DFT results

4H-silicon carbide (P6$_3$mc), N atom occupying a C lattice site neighboring a Ti atom occupying a Si lattice site, in its lowest form at each charge | HSE06 (remark: not checked against measurements) | relaxation volume ΔV$_{rel}$ of the 0 charge state: 4.1 Å3 | dE_f/dε for biaxial strain in the (001) plane, tension positive, q = 0: -178 meV/% | strain sensitivity of the defect formation energy under [100] uniaxial tensile stress, signed minimum over orientations (q = 0): -78 meV/% | strain derivative of the defect formation energy for uniaxial stress along [100] (tensile strain positive), charge state 0, maximum over defect orientations: -56 meV/%